Formula  Space group  Method  Result
gallaborane (GaH2(BH4))  C2/c, monoclinic  r2SCAN+rVV10  formation energy 0.0 eV per atom
vanadium(III) orthophosphate (VPO4)  Cc, monoclinic  r2SCAN+U  CBM effective mass 11.00 m₀
Sc4SnS2  Cmcm  r²SCAN  CIELAB lightness 71; a* value 4; b* (CIELAB color) 1; CIELAB chroma 4
CaCoTe2O8  Cmmm, orthorhombic  r2SCAN+U  m_e* along c 0.33 m₀; electron effective mass m_e* along the a direction 0.40 m₀; effective electron mass in the b direction 0.77 m₀